DFT results

Within LDA, hexagonal LaNbGe3 [P6_3/mmc, #194] is found to have a DOS within ~0.4 eV of E_F of 0.414 states/eV per atom. O substituting for S in NbSnS2 [P63/mmc] (25% O) was studied in GGA-PBEsol, where its DOS within ~0.4 eV of E_F equals 0.297 states/eV per atom. Within GGA-PBE, the neutral point defect V_Zr in orthorhombic ordered Zr0.5Ti0.5Si [Pmc2_1, #26] (supercell size: 32 atoms) is found to have a DOS within ~0.4 eV of E_F of 0.483 states/eV per atom. MnFe3Co4B4 [Amm2] was studied in r²SCAN, where its DOS within ~0.4 eV of E_F equals 0.625 states/eV per atom, its spin polarization near E_F equals -33.87 % and its largest atomic spin magnetic moment equals 2.373 μB. orthorhombic NbW3Se8 [Pmm2, #25] was studied in LAK, where its DOS within ~0.4 eV of E_F equals 0.231 states/eV per atom. A neutral O interstitial in Ir2P [Fm-3m] (24-atom cell) was studied in GGA-PBE, where its DOS within ~0.4 eV of E_F equals 0.390 states/eV per atom. Within vdW-DF-cx, orthorhombic ordered In0.75Ga0.25P0.25Sb0.75 [Amm2, #38] is found to have a DOS within ~0.4 eV of E_F of 0.126 states/eV per atom and a ΔE_mix vs. Amm2 Ga4PSb3 and Amm2 In4PSb3 of 38.82 meV/atom. The neutral point defect V_Mn in AlB2-type MnB2 (supercell size: 24 atoms) was studied in revTPSS, where its DOS within ~0.4 eV of E_F equals 0.283 states/eV per atom, its spin polarization near E_F equals 18.58 %, its total spin magnetic moment of the cell equals 3.751 μB and its largest atomic spin magnetic moment equals 2.567 μB. cubic TiTaNi4 [F-43m, #216] was studied in GGA-PBE, where its DOS within ~0.4 eV of E_F equals 1.291 states/eV per atom, its spin polarization near E_F equals 7.81 % and its largest atomic spin magnetic moment equals 0.236 μB. Within r²SCAN, orthorhombic Hf3Nb2C2N3 [Imm2, #44] is found to have a DOS within ~0.4 eV of E_F of 0.361 states/eV per atom. Sb substituting for Si (3-fold site) in Si2CGe [R3m] (25% Sb) was studied in GGA-PBEsol, where its DOS within ~0.4 eV of E_F equals 0.256 states/eV per atom. Within r²SCAN, monoclinic ordered MgAl0.5In0.5 [P2/m, #10] is found to have a DOS within ~0.4 eV of E_F of 0.365 states/eV per atom.